Computed values

r²SCAN predicts that orthorhombic Hf3Ti2In3 [Immm, No. 71] (under +3.6% shear between [001] and [100]) has an electronic DOS in a window of about ±0.2 eV centered on the Fermi energy of 0.738 states/eV per atom, a strain-induced change in total energy of 6.178 meV per atom and a shearing stress of 2.703 GPa.
MACE-MPA-0 (machine-learned potential) predicts that orthorhombic ordered In0.75Ga0.25Te0.5S0.5 [F222, No. 22] has a formation enthalpy of -0.32 eV per atom.